DFT results

formula	symmetry	system	theory	remark	result
4H-SiC	P63mc	Mg on Si's site next to Ti on Si's site, 4H polytype, charge -1, spin 1/2, on the quasi-cubic site of Si and the quasi-cubic site of Si, about C1 symmetry, nucleus: Ti with 4 C at 1.92 to 2.03 Å, part of the defect, 4.97 Å from the atom with the most spin	HSE06	not checked against measurements	⁴⁷Ti quadrupolar coupling constant -18.8 MHz; electric field gradient asymmetry parameter 0.76
hafnia (HfO2)	Pca2_1, no. 29	Ti(Hf)–H(i) pair, charge +2, spin 1/2, about C1 symmetry, nucleus: Ti with 7 O at 1.89 to 2.43 Å and 1 H at 2.33 Å, part of the defect, 2.07 Å from the atom with the most spin	PBEsol on HSE06 geometries	not checked against measurements; the electron may be partly the host's own	⁴⁷Ti quadrupolar coupling constant 38.7 MHz